compound, system, method, remark, "surface stress f_xx (x along the 7.16 Å cell edge, tensile > 0) [N/m]", surface stress in the in-plane direction orthogonal to the 7.16 Å edge of the surface cell (positive values tensile) [N/m], magnitude of the shear component of the surface stress along the 7.16 Å axis [N/m]
free-standing cubic (P-43m) HfO₂(111) slab with 8 cation layers, "clean surface, symmetry-constrained", r2SCAN+rVV10, not checked against measurements; keeps its phase only while its symmetry is held, 5.87, 5.86, 0.01
free-standing (101) slab of tetragonal (P42/nmc) Hf₀.₅Zr₀.₅O₂ with 5 cation layers, "indexed using lattice parameters 3.6, 3.6 and 5.2 Å, Hf planes alternating with Zr planes, 2 exchange(s) of type O → 2 F per 45 Å² on each of the two surfaces", r2SCAN+rVV10, not checked against measurements, 1.54, 3.42, 0.01